| crystal | space group | system | method | remark | result |
|---|---|---|---|---|---|
| cubic Ti3Sb | - | - | r2SCAN meta-GGA | - | formation energy -0.4 eV/atom |
| C2H7N3S2 | P-1 | pressurized to 2 GPa | rVV10 | doubtful: the cell isn't fully relaxed | volume per atom 9 Å3/atom |